isolated slab with 6 metal-atom layers built from bulk P21/c Hf$_{0.5}$Zr$_{0.5}$O$_2$ in the (001) orientation, Hf and Zr in alternate planes, with 2 × (O replaced by NH) on each face per 27 Å² cell by LDA on r2SCAN+rVV10 geometries (remark: not checked against measurements; sensitive to the arrangement of H) -> absolute vacuum-level difference between the two surfaces 0.39 eV
T-phase (P42/nmc) HfO$_2$ (100) film with 8 layers of metal ions and vacuum on both sides, indexed on a 3.6 × 3.6 × 5.2 Å cell, with 1 HF taken up on each face per 37 Å² cell by LDA on r2SCAN+rVV10 geometries (remark: not checked against measurements; it may have no barrier to the lower form; sensitive to the arrangement of H; only metastable) -> absolute vacuum-level difference between the two surfaces 0.01 eV